We ran DFT (r2SCAN) on a two-dimensional structure of VWSe4 (on the lattice of NbWSe4) and found that its D(E) averaged from about 0.2 eV below to about 0.2 eV above EF is 0.512 states/eV per atom.